DFT results

SH/H-terminated Ge(100)-(2×1) (one of each per dimer, all SH on the same side of the dimer row), band of the torsion of CH3 bonded to N (mixed with the skeletal bend at Hf bonded to three N and S; 2 modes per cell) at the reacting site after the step S-H* + Hf(NMe2)4 → S-Hf(NMe2)3* + HNMe2, 1.3 nm² surface cell by rev-vdW-DF2 (remark: the product may have lower forms) -> intensity-weighted mean harmonic frequency 299 1/cm
solid W(C9H14Si)2 (C9H14Si has SMILES C[Si](C)(C)c1ccccc1), molecular crystal in P212121, 4 formula units in the primitive cell, hypothetical structure modelled on the Cr analogue by r²SCAN-D4//rev-vdW-DF2 (remark: the same calculation in rev-vdW-DF2 missed its lab check on differences between like compounds) -> electronic sublimation energy (no vibrational corrections) 115.1 kJ mol⁻¹, enthalpy of sublimation at 298 K, estimated as the static sublimation energy minus 2RT 110.1 kJ mol⁻¹, DFT-D4 dispersion term in the electronic sublimation energy 82.0 kJ mol⁻¹
GaN (space group P63mc) with 1.39% Cl occupancy of the N sites (6.1×10²⁰ Cl atoms per cm³), neutral dopants in a periodic supercell, undoped r2SCAN lattice parameters, without SOC by TASK on r²SCAN geometries (remark: the same calculation in HSE06 missed its lab check) -> calculated Eg(doped) − Eg(undoped), taken between host-like band edges -0.051 eV
4H-silicon carbide, Al incorporated on the C sublattice, at the h site of C, total magnetic moment 2 μ_B for q = +1 and 1 μ_B for q = 0 by DD-r²SCAN (remark: the same atoms are lower as another defect; the spin is unsure; such values missed their lab check) -> E(q = +1, Req of q = 0) − E(q = +1, Req of q = +1) 0.38 eV, Huang–Rhys factor S for relaxation in charge state +1 from the geometry of charge state 0 5.7, effective phonon energy at charge +1, +1/0 configuration coordinate 58 meV, E(q = 0, Req of q = +1) − E(q = 0, Req of q = 0) 0.39 eV, Huang–Rhys factor S for relaxation in charge state 0 from the geometry of charge state +1 5.7, effective phonon energy at charge 0, +1/0 configuration coordinate 61 meV
reaction SiH3Cl* → SiH2Cl* + H* on Si-terminated tetragonal MoSi2(112) precovered with 3.6 (Cp) per nm², supercell area of 1.65 nm² by harmonic transition-state theory on optB88-vdW//rev-vdW-DF2 (remark: the same calculation in rev-vdW-DF2 missed its lab check on clean surfaces' barriers; the layer rearranges into a higher form than its reference, and a lower one may exist; the search may have missed a lower arrangement of the layer) -> log10 k_fwd (s⁻¹) at 200 °C 1.9, log10 k_fwd (s⁻¹) at 300 °C 3.6, log10 k_fwd (s⁻¹) at 400 °C 4.8, log10 of the site-normalized backward rate constant in s⁻¹ at unit coverages, 300 °C 5.1, decadic logarithm of the reactive sticking coefficient at 300 °C in the absence of blocking by the layer -8.8
Be-doped SiGe (F-43m, 6.25% of Ge sites substituted, 1.5×10²¹ cm⁻³), ordered alloy, neutral dopants in a periodic supercell, undoped r2SCAN lattice parameters, without SOC by LAK on r²SCAN geometries (remark: the same calculation in HSE06 missed its lab check) -> calculated band gap change of the undoped host at the same hole concentration in a jellium background 0.059 eV, hole optical mass in the jellium-doped pure host at equal carrier density 0.410 m_e, unscreened free-carrier plasma energy of the dopant-free host under p-type jellium doping to the same carrier concentration 3.14 eV
zinc-blende boron nitride, pair made of C incorporated on the N sublattice and the B vacancy, charge 0, spin 1, about C3v symmetry, nucleus: B with 4 N at 1.53 to 1.58 Å, 1.53 Å from the atom with the most spin, mean of 3 alike by HSE06 (remark: the sign means little, as η is near 1) -> CQ(¹¹B) 0.29 MHz, asymmetry of the EFG tensor 0.90
a single Mn adatom on bare InP(110), unreacted with the surface by r²SCAN+rVV10 (remark: this method missed its lab check; the intact adatom is only metastable) -> single-atom adsorption strength relative to the gas-phase atom (higher = more strongly bound) 2.50 eV